{"compound": "NiV2S6", "space_group": "C2/m", "method": "r2SCAN+rVV10", "Ni 3d PDOS at E_F (states/eV/Ni atom)": 0.25, "V 3d PDOS at E_F (states/eV/V atom)": 0.41, "S 3p PDOS at E_F (states/eV/S atom)": 0.087}
{"compound": "Al3 Hf3 Ni2 Pd1", "space_group": "P-62m", "method": "DFT (r2SCAN)", "Hf 5d PDOS at E_F (states/eV/Hf atom)": 0.53, "Ni 3d PDOS at E_F (states/eV/Ni atom)": 0.33, "Pd 4d PDOS at E_F (states/eV/Pd atom)": 0.080, "Al 3p PDOS at E_F (states/eV/Al atom)": 0.17}
{"compound": "Au1 Ba1 Pd1", "space_group": "P-6m2", "method": "DFT (r2SCAN)", "Ba 5d PDOS at E_F (states/eV/Ba atom)": 0.32, "Pd 4d PDOS at E_F (states/eV/Pd atom)": 0.23, "Au 5d PDOS at E_F (states/eV/Au atom)": 0.095}
{"compound": "CaZnPb", "space_group": "P63mc", "method": "DFT (r2SCAN)", "Ca 3d PDOS at E_F (states/eV/Ca atom)": 0.11, "Zn 3d PDOS at E_F (states/eV/Zn atom)": 0.003, "Pb 6s PDOS at E_F (states/eV/Pb atom)": 0.007, "Pb 6p PDOS at E_F (states/eV/Pb atom)": 0.092}
{"compound": "Al1 La4 Si1", "space_group": "R3m", "method": "DFT (r2SCAN)", "La 5d PDOS at E_F (states/eV/La atom)": 0.96, "La 4f PDOS at E_F (states/eV/La atom)": 0.080, "Al 3p PDOS at E_F (states/eV/Al atom)": 0.33, "Si 3p PDOS at E_F (states/eV/Si atom)": 0.22}
{"compound": "Ga1 Ge1 Pt2", "space_group": "P2_1/m", "method": "DFT (r2SCAN)", "Pt 5d PDOS at E_F (states/eV/Pt atom)": 0.14, "Ga 4s PDOS at E_F (states/eV/Ga atom)": 0.026, "Ga 4p PDOS at E_F (states/eV/Ga atom)": 0.15, "Ge 4s PDOS at E_F (states/eV/Ge atom)": 0.050, "Ge 4p PDOS at E_F (states/eV/Ge atom)": 0.17}
{"compound": "C3 Ga3 Mo2 Sc4", "space_group": "C2/c", "method": "DFT (r2SCAN)", "Sc 3d PDOS at E_F (states/eV/Sc atom)": 0.42, "Mo 4d PDOS at E_F (states/eV/Mo atom)": 0.75, "Ga 4s PDOS at E_F (states/eV/Ga atom)": 0.033, "Ga 4p PDOS at E_F (states/eV/Ga atom)": 0.23, "C 2p PDOS at E_F (states/eV/C atom)": 0.13}
{"compound": "Cu1 Nb2 Te4", "space_group": "C2/m", "method": "DFT (r2SCAN)", "Cu 3d PDOS at E_F (states/eV/Cu atom)": 0.18, "Nb 4d PDOS at E_F (states/eV/Nb atom)": 0.94, "Te 5s PDOS at E_F (states/eV/Te atom)": 0.017, "Te 5p PDOS at E_F (states/eV/Te atom)": 0.29}
{"compound": "As2 Ba6 O1 P1", "space_group": "P2_1/c", "method": "r2SCAN+rVV10", "Ba 5d PDOS at E_F (states/eV/Ba atom)": 0.38, "As 4s PDOS at E_F (states/eV/As atom)": 0.014, "As 4p PDOS at E_F (states/eV/As atom)": 0.11, "P 3p PDOS at E_F (states/eV/P atom)": 0.082, "O 2p PDOS at E_F (states/eV/O atom)": 0.027}
{"compound": "Ag1 In2 Mg8", "space_group": "P4/mmm", "method": "DFT (r2SCAN)", "Ag 4d PDOS at E_F (states/eV/Ag atom)": 0.027, "In 5s PDOS at E_F (states/eV/In atom)": 0.048, "In 5p PDOS at E_F (states/eV/In atom)": 0.57}
{"compound": "Fe1 Pt2 Rh1", "space_group": "P4/mmm", "method": "DFT (r2SCAN)", "Fe 3d PDOS at E_F (states/eV/Fe atom)": 0.56, "Rh 4d PDOS at E_F (states/eV/Rh atom)": 1.04, "Pt 5d PDOS at E_F (states/eV/Pt atom)": 0.38}
{"compound": "Nb6VRu5", "space_group": "Cmmm", "method": "DFT (r2SCAN)", "Nb 4d PDOS at E_F (states/eV/Nb atom)": 0.88, "V 3d PDOS at E_F (states/eV/V atom)": 0.32, "Ru 4d PDOS at E_F (states/eV/Ru atom)": 0.71}